Within r2SCAN+rVV10 + SOC, a vacancy of Se beside a vacancy of Se across the layer in free-standing monolayer SnSe (puckered) (remark: one charge is never the lowest in HSE06 (negative U); an unsure charge correction; such values missed their lab check) is found to have a trap level Et − Ev (2+/1+) of 0.26 eV, a trap depth Ec − Et (2+/1+) of 1.04 eV and a vacuum-aligned ε(+2/+1) of -4.39 eV. Substitutional phosphorus on the nitrogen site in beta-trisilicon tetranitride (nitrogen site having 3 silicon neighbours, mean distance 1.74 Å, excess of spin-up over spin-down worth 1 μB at charge -1 and 0 μB at charge -2, charge -2 relaxed to a metastable form) was studied in r²SCAN (remark: one charge is never the lowest (negative U); this method missed its lab check), where its trap level Et − Ev (1−/2−) equals 4.55 eV and its trap depth Ec − Et (1−/2−) equals 0.44 eV.